Crystal & Symmetry & Functional & Remark & Result \\
\hline
CdPb2SnTe4 & P2/m & TPSS & doubtful: it includes the strain energy of another functional's geometry & energy of formation -0.34 eV/atom \\
Hg2STe & R3m & Stillinger-Weber (force field) & - & volume 29.0 Å³/atom \\